First-principles data

crystal	system	method	remark	Ir–H bond length [angstrom]	d_min(Ir–Ir) [angstrom]	d_max(Ir–Ir) [angstrom]
(2×2) phase of fcc-site O on Ir(111) at 1/4 ML coverage	surface Ir atom (bonded to H and 9 Ir; 1.2 Å below the adsorbate-free surface's top heavy atom) beside intact adsorbed SiH2Cl2, coverage 0.98 × 10¹⁴ cm⁻²	r2SCAN+rVV10	at best metastable, as a reacted form is lower	1.75	2.72	2.73